crystal & symmetry & functional & result \\
\hline
SrSn & Pnma & r²SCAN & imaginary part of the interband dielectric function at 3 eV 15; imaginary part of the interband dielectric function at 5 eV 5.2 \\
rhombohedral Al$_4$Ir$_2$NiY & R$\bar{3}$m, no. 166 & r²SCAN & imaginary part of the interband dielectric function at 3 eV 8.8; imaginary part of the interband dielectric function at 5 eV 6.0 \\
tetragonal RhCoLa$_2$N & P4/mmm, no. 123 & r²SCAN & imaginary part of the interband dielectric function at 0.5 eV 29; imaginary part of the interband dielectric function at 0.75 eV 45; imaginary part of the interband dielectric function at 1 eV 30; imaginary part of the interband dielectric function at 1.25 eV 25; imaginary part of the interband dielectric function at 1.5 eV 24; imaginary part of the interband dielectric function at 2 eV 21 \\
orthorhombic AuAgSr$_4$N$_2$ & Amm2, no. 38 & r²SCAN & imaginary part of the interband dielectric function at 0.5 eV 13; imaginary part of the interband dielectric function at 0.75 eV 2.7; imaginary part of the interband dielectric function at 1 eV 3.8; imaginary part of the interband dielectric function at 1.25 eV 9.0; imaginary part of the interband dielectric function at 1.5 eV 16; imaginary part of the interband dielectric function at 2 eV 14 \\
Ba3Zn2Bi2Sb2 & C2/m & r2SCAN+rVV10 & imaginary part of the interband dielectric function at 3 eV 15; imaginary part of the interband dielectric function at 5 eV 6.8 \\
orthorhombic In$_2$PdLa$_5$ & Pbam, no. 55 & r²SCAN & imaginary part of the interband dielectric function at 3 eV 8.3; imaginary part of the interband dielectric function at 5 eV 6.1 \\
SrZnAl2 & Cmcm & r²SCAN & imaginary part of the interband dielectric function at 0.5 eV 31; imaginary part of the interband dielectric function at 0.75 eV 27; imaginary part of the interband dielectric function at 1 eV 25; imaginary part of the interband dielectric function at 1.25 eV 24; imaginary part of the interband dielectric function at 1.5 eV 24; imaginary part of the interband dielectric function at 2 eV 25 \\
Hf5Zr2N2 & C2/m & r²SCAN & imaginary part of the interband dielectric function at 0.5 eV 76; imaginary part of the interband dielectric function at 0.75 eV 45; imaginary part of the interband dielectric function at 1 eV 30; imaginary part of the interband dielectric function at 1.25 eV 26; imaginary part of the interband dielectric function at 1.5 eV 23; imaginary part of the interband dielectric function at 2 eV 20 \\
Co2TaAl & P4/mmm & r²SCAN & imaginary part of the interband dielectric function at 0.5 eV 28; imaginary part of the interband dielectric function at 0.75 eV 20; imaginary part of the interband dielectric function at 1 eV 15; imaginary part of the interband dielectric function at 1.25 eV 12; imaginary part of the interband dielectric function at 1.5 eV 15; imaginary part of the interband dielectric function at 2 eV 16 \\
hexagonal MoLu$_6$Sb$_2$ & P$\bar{6}$2m, no. 189 & r2SCAN+rVV10 & imaginary part of the interband dielectric function at 0.5 eV 44; imaginary part of the interband dielectric function at 0.75 eV 32; imaginary part of the interband dielectric function at 1 eV 25; imaginary part of the interband dielectric function at 1.25 eV 25; imaginary part of the interband dielectric function at 1.5 eV 22; imaginary part of the interband dielectric function at 2 eV 23 \\
MgZnGa2 & Pnma & r²SCAN & imaginary part of the interband dielectric function at 0.5 eV 65; imaginary part of the interband dielectric function at 0.75 eV 55; imaginary part of the interband dielectric function at 1 eV 64; imaginary part of the interband dielectric function at 1.25 eV 59; imaginary part of the interband dielectric function at 1.5 eV 61; imaginary part of the interband dielectric function at 2 eV 50 \\
tetragonal GaIr$_4$Sc$_5$ & P4/mmm, no. 123 & r²SCAN & imaginary part of the interband dielectric function at 0.5 eV 61; imaginary part of the interband dielectric function at 0.75 eV 56; imaginary part of the interband dielectric function at 1 eV 58; imaginary part of the interband dielectric function at 1.25 eV 42; imaginary part of the interband dielectric function at 1.5 eV 29; imaginary part of the interband dielectric function at 2 eV 15 \\
tetragonal AuCu$_{12}$Pd$_3$ & P4/mmm, no. 123 & r²SCAN & imaginary part of the interband dielectric function at 3 eV 9.0; imaginary part of the interband dielectric function at 5 eV 5.3 \\
Cu3Bi & Pm-3m & r²SCAN & imaginary part of the interband dielectric function at 0.5 eV 28; imaginary part of the interband dielectric function at 0.75 eV 23; imaginary part of the interband dielectric function at 1 eV 8.4; imaginary part of the interband dielectric function at 1.25 eV 6.9; imaginary part of the interband dielectric function at 1.5 eV 11; imaginary part of the interband dielectric function at 2 eV 22 \\
rhombohedral TiCuS$_2$ & R3m, no. 160 & r²SCAN & imaginary part of the interband dielectric function at 3 eV 11; imaginary part of the interband dielectric function at 5 eV 5.8 \\
tetragonal Ni$_2$LaSbAs & P4/nmm, no. 129 & r²SCAN & imaginary part of the interband dielectric function at 0.5 eV 60; imaginary part of the interband dielectric function at 0.75 eV 48; imaginary part of the interband dielectric function at 1 eV 31; imaginary part of the interband dielectric function at 1.25 eV 18; imaginary part of the interband dielectric function at 1.5 eV 16; imaginary part of the interband dielectric function at 2 eV 16 \\